{"compound": "KSrNb2O6", "space_group": "Cmmm", "system": "B substituting for O (site 2 of 2), 1 in every 18 substituted", "method": "r2SCAN", "a-axis lattice constant [Å]": 8.172, "lattice parameter b [Å]": 8.093, "unit cell dimension c [Å]": 4.012, "mean dopant–neighbour distance over the 2 closest atoms [Å]": 2.062, "change in average atomic volume [%]": 2.439}
{"compound": "SrAl12", "space_group": "C2/m", "system": "Ga substituting for Al (site 3 of 3), 1 in every 24 substituted", "method": "r2SCAN", "a-axis lattice constant [Å]": 10.77, "lattice parameter b [Å]": 9.362, "unit cell dimension c [Å]": 5.372, "mean dopant–neighbour distance over the 10 closest atoms [Å]": 2.876, "change in average atomic volume [%]": 0.029}
{"compound": "SbSnPS6", "space_group": "R3", "system": "Cd substituting for Sb, 1 in every 4 substituted", "method": "r2SCAN", "a-axis lattice constant [Å]": 6.240, "unit cell dimension c [Å]": 17.18, "mean dopant–neighbour distance over the 6 closest atoms [Å]": 2.725, "change in average atomic volume [%]": -1.604}
{"compound": "SrB2MnO6", "space_group": "R-3", "system": "N substituting for O, 1 in every 24 substituted", "method": "r2SCAN", "a-axis lattice constant [Å]": 4.801, "unit cell dimension c [Å]": 16.38, "mean dopant–nearest-neighbour distance [Å]": 1.449, "change in average atomic volume [%]": 0.514}